Calculated properties

Q: What does PBE give for Ag$_{2}$GeS$_{3}$ (Cmc2$_{1}$)?
A: The hole mass (harmonic mean over directions) is 0.885 m_e.

Q: What does PBE give for Sc3InGa2N6 (P2/m)?
A: The hole mass (harmonic mean over directions) is 0.598 m_e.

Q: What does rVV10 give for a two-dimensional structure of WS$_{2}$ (P6$_{3}$/mmc) (number of layers: 1)?
A: The hole mass (harmonic mean over directions) is 0.429 m_e.

Q: What does revTPSS give for a sheet of Janus SnSSe (P3m1) (1 layer)?
A: The hole mass (harmonic mean over directions) is 0.355 m_e.

Q: What does PBE give for Cs2BrCl (P4/mmm)?
A: The hole mass (harmonic mean over directions) is 1.017 m_e.

Q: What does PBE give for GaAl$_{4}$As$_{3}$Sb$_{2}$ (R3m)?
A: The hole mass (harmonic mean over directions) is 0.142 m_e, the shear modulus (Hill average) is 34.65 GPa, the Young's modulus (Hill average) is 86.60 GPa, the elastic constant C11 is 109.3 GPa and the elastic constant C12 is 34.13 GPa.

Task: estimate the r²SCAN result for In$_{3}$Al$_{3}$Ga$_{2}$As$_{8}$ (Pm).
Answer: hole mass (harmonic mean over directions) 0.171 m_e

Task: estimate the r2SCAN+rVV10 result for a sheet of Sb2SSeTe (P21/m) (1 layer).
Answer: hole mass (harmonic mean over directions) 0.349 m_e

Task: estimate the rev-vdW-DF2 result for GeSb$_{2}$Se$_{4}$ (R3m) (remark: doubtful: the gap is so narrow that the bands may be inverted).
Answer: hole mass (harmonic mean over directions) 0.176 m_e

Task: estimate the r²SCAN result for HfZrO$_{4}$ (P$\bar{4}$m2) (remark: doubtful).
Answer: hole mass (harmonic mean over directions) 1.586 m_e

Q: What does PBE+D3(BJ) give for Al$_{6}$Ga$_{2}$Te$_{3}$Se$_{5}$ (Pm)?
A: The hole mass (harmonic mean over directions) is 0.313 m_e.

Q: What does PBE give for HfZrTiGeO$_{8}$ (I$\bar{4}$)?
A: The hole mass (harmonic mean over directions) is 2.087 m_e.